Within r2SCAN ΔSCF, an In atom (neighbours O at 2.09, 2.11, 2.12, 2.15 and 2.20 Å; nearest metal Zn at 3.01 Å; 2.45 Å from the defect) at an O vacancy (charge +2; the missing O was bonded to 2 In and 1 Ga; nearest metals In at 2.2 Å, In at 2.5 Å, Ga at 3.0 Å, Ga at 3.1 Å and In at 3.3 Å) in amorphous 3:1:2 indium-gallium-zinc oxide (remark: not checked against measurements; a learned potential made the glass; includes a lasting rearrangement of the glass; without the cell's charged background, about 0.2 eV higher per unit of positive charge) is found to have an indium 3d core-level binding energy minus its mean value in the film without defects of 0.48 eV.